Computed values

When Bi₂Si₃O₉ in #176 (at 4 GPa) is calculated with evGW0@PBEsol, the computed lowest direct bandgap is 5.559 eV. When PbCdS₂ in #156 is calculated with HSE06@PBE, the computed lowest direct bandgap is 2.507 eV. We ran rev-vdW-DF2 on rock-salt SrO in Fm-3m and found that its computed lowest direct bandgap is 3.489 eV. In experiments on SrO (Fm-3m), the smallest direct gap is 5.79 eV (NaCl structure, 2 K, at X). When C₄H₆O₂S₂ in #2 (at 4.5 GPa) is calculated with r2SCAN+D3(BJ), the computed lowest direct bandgap is 2.648 eV. When SrHfS₃ in #140 is calculated with LDA, the computed lowest direct bandgap is 1.160 eV. We ran WC on RbGaBr₆ in #1 and found that its computed lowest direct bandgap is 2.226 eV. We ran DD-RSH-CAM on Cd₃STe₂ in #44 and found that its computed lowest direct bandgap is 1.426 eV. When PbH₄ in #15 (at 2 GPa) is calculated with LDA, the computed lowest direct bandgap is 3.509 eV.